Calculated properties

Within PBEsol, the band of the symmetric Mo-Cl stretch of Cl bonded to Mo (mixed with the Mo-S stretch of SH bonded to Mo; one mode per cell) at the reacting site after the step O-MoCl4* + H2S → O-MoCl3(SH)* + HCl (earlier: MoCl5 binds at O-H and loses Cl as HCl) on α-cristobalite SiO2(101) with 4.9 single silanols per nm² (1.6 nm² cell) (remark: the product may have lower forms) is found to have a bond length averaged over the stretching bonds of 2.255 Å.